Simulation summary

formula & space group & system & method & calculated band gap [eV] \\
\hline
Al5 As5 B2 P2 & No. 160 & ε$_{biax}$ = +3% in the (0001) plane, all other strains zero & hybrid DFT (HSE06) & 0.97 \\
As4 Ir1 Rh3 Ti4 & No. 215 & - & hybrid DFT (HSE06) & 1.71 \\
Mo3Se4Te2 & P3m1 & at 3 GPa & HSE06+D3 & 0.84 \\
Al1 Cr4 Mo1 & No. 216 & ε_[110] = -0.75%, uniaxial & hybrid DFT (HSE06) & 0.00 \\
F1 Na3 S1 & No. 221 & - & evGW@r²SCAN & 5.74 \\
C2 Si9 Sn1 & No. 156 & - & hybrid DFT (HSE06) & 0.00 \\
Lu1 O3 Y1 & No. 62 & - & hybrid DFT (HSE06) & 6.11 \\
Au1 In5 Sb6 & No. 21 & with the lattice vectors of In$_5$GaSb$_6$ & hybrid DFT (HSE06) & 0.00 \\